DFT results

Task: estimate the DFT (LDA) result for Cs4Mg2Pb2As3P (Fmm2).
Answer: mean density of states in a window of roughly ±0.4 eV centred on E_F 0.201 states/eV per atom

Q: What does WC give for Ba2AlTaO6 (barium aluminum tantalate) (Fm-3m, no. 225) (remark: doubtful: it includes the strain energy of another functional's geometry)?
A: The E_form is -3.10 eV/atom.

Q: What does PET-MAD-S 1.6 (machine-learned potential) give for Ta4VW (P4/mmm, no. 123)?
A: The volume is 17.0 Å3/atom.

Task: estimate the DFT (r2SCAN) result for CNNbTa (R3m, no. 160).
Answer: electrical resistivity at 300 K 29.5 uOhm cm

Q: What does DFT-PBEsol give for La2Se4Sr (Fd-3m, no. 227)?
A: The E_form is -1.92 eV/atom.

Q: What does r2SCAN+rVV10 give for Pb2LaTaO6 (R-3)?
A: The E_form is -2.57 eV/atom.

Task: estimate the r2SCAN0 result for LiZn2GaS4 (I-42m) (at 10 GPa).
Answer: volume 17.4 Å3/atom

Q: What does DFT-PBEsol give for SSc4Se3Te2 (C2, no. 5) ((010) biaxial strain, ε = +2%)?
A: The volume is 26.0 Å3/atom.